Within r²SCAN+rVV10 with HSE06 band edges, LiF(100) on a Si(110) substrate, fit 4 is found to have a valence band lineup (LiF measured from Si) of -5.67 eV and a conduction band lineup (LiF measured from Si) of 5.06 eV.
Fm-3m ScN(100) on P-1 HfZrO4(001) [baddeleyite (001)] was studied in r²SCAN+rVV10 with HSE06 band edges, where its valence band lineup (ScN measured from HfZrO4) equals 2.17 eV and its conduction band lineup (ScN measured from HfZrO4) equals -2.28 eV.
Within r²SCAN+rVV10 with HSE06 band edges, NaBr(100) on a ZnIn2Se4(100) substrate is found to have a valence band lineup (NaBr measured from ZnIn2Se4) of -0.196 eV and a conduction band lineup (NaBr measured from ZnIn2Se4) of 3.33 eV.
Within r²SCAN+rVV10 with HSE06 band edges, CdO(100) on a cubic LaAlO3(100) substrate is found to have a valence band lineup (CdO measured from LaAlO3) of -0.208 eV and a conduction band lineup (CdO measured from LaAlO3) of -4.20 eV.
Within r²SCAN+rVV10 with HSE06 band edges, FeF2(101) on a CoF2(101) substrate is found to have a valence band lineup (FeF2 measured from CoF2) of 1.38 eV and a conduction band lineup (FeF2 measured from CoF2) of 0.125 eV.
Within r²SCAN+rVV10 with HSE06 band edges, MoSe2(0001) on a BaTiSi3O9(0001) substrate is found to have a valence band lineup (MoSe2 measured from BaTiSi3O9) of 2.54 eV and a conduction band lineup (MoSe2 measured from BaTiSi3O9) of -1.13 eV.
Within r²SCAN+rVV10 with HSE06 band edges, BaSb2O6(10-12) on a ZnGa2S4(100) substrate is found to have a valence band lineup (BaSb2O6 measured from ZnGa2S4) of -2.40 eV and a conduction band lineup (BaSb2O6 measured from ZnGa2S4) of -1.11 eV.
Within r²SCAN+rVV10 with HSE06 band edges, rhombohedral LaAlO3(11-20) on a MnTiO3(10-14) substrate is found to have a valence band lineup (LaAlO3 measured from MnTiO3) of -1.28 eV and a conduction band lineup (LaAlO3 measured from MnTiO3) of 0.608 eV.